First-principles data

Crystal; Symmetry; Theory; Result
CsTiI3; C2/c; r2SCAN+U+rVV10; "nearest-neighbour bond length d(Ti–I) 2.92 Å; nearest-neighbour bond length d(Cs–I) 4.09 Å"
ordered WSe0.5S1.5; P-6m2, #187; r2SCAN+rVV10; "W-projected ⟨ωph⟩ 174 cm-1; Se-projected ⟨ωph⟩ 209 cm-1; S-projected ⟨ωph⟩ 334 cm-1"
BaCaSe2; R-3m, #166; HSE06 hybrid DFT; "ε_inf 4.94; refraction index 2.22; birefringence 0.019; normal-incidence reflectance below the band gap 0.144; electronic polarisability 16.6 Å³ per formula unit"
defect chalcopyrite zinc gallium telluride; -; r2SCAN+rVV10; "Zn-projected ⟨ωph⟩ 137 cm-1; Ga-projected ⟨ωph⟩ 163 cm-1; Te-projected ⟨ωph⟩ 109 cm-1"